DFT results

Compound; Space group; Method; ħω_p [eV]; vF,rms [×10⁵ m/s]; ρ·λ [×10⁻¹⁶ Ω m²]; ħω_p,min [eV]; Maximum plasma frequency [eV]; Product of bulk resistivity and mean free path (ρ0λ) along the optimal axis [×10⁻¹⁶ Ω m²]
tetragonal Cu4Au4Al3; No. 139; r²SCAN; 6.44; 9.42; 11.8; 4.29; 7.28; 9.35
hexagonal CaPd3In2; No. 194; r²SCAN; 5.58; 7.85; 13.1; 4.61; 6.00; 10.9
tetragonal Sc2MnNi9; No. 123; r²SCAN; 3.87; 3.45; 13.8; 3.02; 4.23; 11.9
monoclinic Pt2AuZn6; No. 12; r²SCAN; 6.49; 9.84; 12.2; 5.92; 7.48; 9.30
tetragonal Au6ZnSb; No. 123; r²SCAN; 5.85; 8.31; 12.8; 5.43; 6.05; 12.1
monoclinic Ag2Au3Ga; No. 15; r²SCAN; 6.68; 10.5; 12.2; 6.53; 6.92; 11.6
orthorhombic CaRhIr2B2; No. 65; r²SCAN; 4.09; 7.06; 21.4; 3.92; 4.36; 19.1
tetragonal V4Mo3Al; No. 123; r²SCAN; 4.02; 4.05; 13.3; 3.56; 4.81; 10.1
tetragonal MoFe3; No. 123; r²SCAN; 5.04; 4.67; 10.1; 4.89; 5.11; 9.81
Y5Al2Sn; I4/mcm; r²SCAN; 1.75; 2.34; 39.9; 1.51; 1.86; 35.6
tetragonal Ca2GeN2; No. 135; r²SCAN; 0.77; 2.55; 239; 0.27; 1.28; 92.0
MgVNi14; P4/mmm; r²SCAN; 3.35; 2.25; 13.5; 2.71; 3.62; 12.6
tetragonal Ag3Al; No. 139; r²SCAN; 8.65; 12.7; 8.68; 8.42; 8.77; 8.64
Rb2LiPdBr6; R-3m; r2SCAN+rVV10; 1.02; 2.38; 115; 0.04; 1.25; 76.5
orthorhombic Y3ScS4; No. 65; r²SCAN; 6.13; 7.82; 10.8; 6.11; 6.16; 10.7
orthorhombic ZrCuZn; No. 71; r²SCAN; 4.77; 5.09; 11.5; 2.93; 7.10; 5.48
tetragonal Sr2NiZn3Ga4; No. 115; r²SCAN; 5.25; 6.69; 12.6; 3.65; 5.89; 9.92
orthorhombic V12Pt3Al; No. 47; r²SCAN; 2.08; 1.57; 19.9; 1.74; 2.37; 16.4
tetragonal Ta4Cr3Mn; No. 123; r²SCAN; 4.93; 4.57; 10.0; 3.68; 5.44; 7.96
monoclinic Mg2ScHf3N6; No. 12; r²SCAN; 4.01; 7.81; 24.6; 3.43; 4.40; 21.1
orthorhombic Sc3Pd4Al4; No. 71; r²SCAN; 3.85; 3.69; 14.0; 3.14; 4.88; 8.85
tetragonal Pd5Zn2In; No. 139; r²SCAN; 5.30; 7.49; 13.5; 5.11; 5.67; 11.4
tetragonal HfNiPdZn; No. 119; r²SCAN; 2.34; 3.03; 36.6; 1.78; 2.57; 35.1
orthorhombic La3CuAg2; No. 65; r²SCAN; 4.30; 5.27; 14.4; 3.96; 4.48; 13.2